Computed values

rhombohedral AuLaS (R-3m, rhombohedral) by r2SCAN+rVV10 => La 5d PDOS at E_F (states/eV/La atom) 0.40, La 4f PDOS at E_F (states/eV/La atom) 0.062, Au 5d PDOS at E_F (states/eV/Au atom) 0.039, S 3p PDOS at E_F (states/eV/S atom) 0.051
cubic GaPtCu2 (F-43m, cubic) by r²SCAN => Cu 3d PDOS at E_F (states/eV/Cu atom) 0.11, Pt 5d PDOS at E_F (states/eV/Pt atom) 0.29, Ga 4s PDOS at E_F (states/eV/Ga atom) 0.076, Ga 4p PDOS at E_F (states/eV/Ga atom) 0.39
Ni2Pt2SnSi (P4mm) by r²SCAN => Ni 3d PDOS at E_F (states/eV/Ni atom) 0.25, Pt 5d PDOS at E_F (states/eV/Pt atom) 0.14, Sn 5s PDOS at E_F (states/eV/Sn atom) 0.031, Sn 5p PDOS at E_F (states/eV/Sn atom) 0.14, Si 3p PDOS at E_F (states/eV/Si atom) 0.19
Ag2Zn3 (I4/mmm) by r²SCAN => Ag 4d PDOS at E_F (states/eV/Ag atom) 0.029, Zn 3d PDOS at E_F (states/eV/Zn atom) 0.004
hexagonal Sc2Y3Ge3 (P6_3/mcm, hexagonal) by r²SCAN => Y 4d PDOS at E_F (states/eV/Y atom) 0.52, Sc 3d PDOS at E_F (states/eV/Sc atom) 0.92, Ge 4s PDOS at E_F (states/eV/Ge atom) 0.006, Ge 4p PDOS at E_F (states/eV/Ge atom) 0.066
trigonal Al2Au2AgSr (P-3m1, trigonal) by r²SCAN => Sr 4d PDOS at E_F (states/eV/Sr atom) 0.28, Ag 4d PDOS at E_F (states/eV/Ag atom) 0.049, Au 5d PDOS at E_F (states/eV/Au atom) 0.067, Al 3p PDOS at E_F (states/eV/Al atom) 0.36
orthorhombic Zn4PdTi5 (Pmmm, orthorhombic) by r²SCAN => Ti 3d PDOS at E_F (states/eV/Ti atom) 0.88, Pd 4d PDOS at E_F (states/eV/Pd atom) 0.22, Zn 3d PDOS at E_F (states/eV/Zn atom) 0.016
HfNi4Zn8 (I4/mmm) by r²SCAN => Hf 5d PDOS at E_F (states/eV/Hf atom) 1.66, Ni 3d PDOS at E_F (states/eV/Ni atom) 0.58, Zn 3d PDOS at E_F (states/eV/Zn atom) 0.014
hexagonal IrTi6Ge2 (P-62m, hexagonal) by r²SCAN => Ti 3d PDOS at E_F (states/eV/Ti atom) 0.66, Ir 5d PDOS at E_F (states/eV/Ir atom) 0.27, Ge 4s PDOS at E_F (states/eV/Ge atom) 0.007, Ge 4p PDOS at E_F (states/eV/Ge atom) 0.14
orthorhombic Pt2YLa (Amm2, orthorhombic) by r²SCAN => La 5d PDOS at E_F (states/eV/La atom) 0.75, La 4f PDOS at E_F (states/eV/La atom) 0.086, Y 4d PDOS at E_F (states/eV/Y atom) 0.80, Pt 5d PDOS at E_F (states/eV/Pt atom) 0.11
orthorhombic Ru2Er3Ge3 (Cmcm, orthorhombic) by r²SCAN => Er 5d PDOS at E_F (states/eV/Er atom) 0.37, Ru 4d PDOS at E_F (states/eV/Ru atom) 0.49, Ge 4s PDOS at E_F (states/eV/Ge atom) 0.018, Ge 4p PDOS at E_F (states/eV/Ge atom) 0.18
Sr2AgAu4Si3 (P-4m2) by r²SCAN => Sr 4d PDOS at E_F (states/eV/Sr atom) 0.33, Ag 4d PDOS at E_F (states/eV/Ag atom) 0.044, Au 5d PDOS at E_F (states/eV/Au atom) 0.11, Si 3p PDOS at E_F (states/eV/Si atom) 0.48
L12 Al3Y by r²SCAN => Y 4d PDOS at E_F (states/eV/Y atom) 0.43, Al 3p PDOS at E_F (states/eV/Al atom) 0.18
monoclinic Pt4GeSi3 (Pm, monoclinic) by r²SCAN => Pt 5d PDOS at E_F (states/eV/Pt atom) 0.19, Ge 4s PDOS at E_F (states/eV/Ge atom) 0.073, Ge 4p PDOS at E_F (states/eV/Ge atom) 0.18, Si 3p PDOS at E_F (states/eV/Si atom) 0.16
orthorhombic AlPd3Mn (Cmcm, orthorhombic) by r²SCAN => Mn 3d PDOS at E_F (states/eV/Mn atom) 0.27, Pd 4d PDOS at E_F (states/eV/Pd atom) 0.25, Al 3p PDOS at E_F (states/eV/Al atom) 0.49
rhombohedral MgSc2S (R-3m, rhombohedral) by r²SCAN => Sc 3d PDOS at E_F (states/eV/Sc atom) 1.02, S 3p PDOS at E_F (states/eV/S atom) 0.094